DFT results

DFT-r2SCAN run on Ti at the Rh(111)/TaN(0001) coincidence interface with N-terminated WC-type TaN, substitution at the most compressed Rh site, coverage one solute per 1.00 nm², 16 and 13 surface cells matched, relative rotation 13.9°, TaN strained 1.5% and 1.5% (remark: not checked against measurements; an idealized interface, with no sites tried inside the TaN) finished: segregation energy from a substitutional site in bulk Rh (negative if bound) = -0.24 eV
DFT-r2SCAN run on Ru at the Σ9 (221)[1-10] symmetric tilt grain boundary in fcc Rh, substituting on the most open Rh site, one solute atom per 0.87 nm² (remark: this method missed its lab check) finished: segregation energy from a substitutional site in bulk Rh (negative if bound) = 0.08 eV